Compound  Space group  Theory  Remark  Energy of mixing from BaSrZnBi2 and CaSrZnBi2 in the Cmc21 structure [meV/atom]
ordered Ba0.5Ca0.5SrZnBi2  Cm  PBEsol+D3(BJ)  doubtful: it includes the strain energy of another functional's geometry  2.154